First-principles data

crystal; symmetry; method; result
monoclinic TiMoAs4; #8; DFT (r2SCAN); "optical dielectric constant (real part, 633 nm) 16; absorptive part ε2 of the complex permittivity for 633 nm light 25"
tetragonal Mo10Si5P; #97; DFT (r2SCAN); "σ_abs/V for a small spherical nanoparticle in water at λ = 400–700 nm 11 μm²/μm³; σ_abs/V for a small spherical nanoparticle in water at λ = 700–1350 nm 3.9 μm²/μm³"
tetragonal Ca2MnF6; #136; r²SCAN+U; ab-plane hole mass 4.8 m_0
hexagonal Nb3Sb2S6; #193; DFT (r2SCAN); "shortest Nb–S bond length 2.46 angstrom; shortest Sb–S bond length 2.73 angstrom"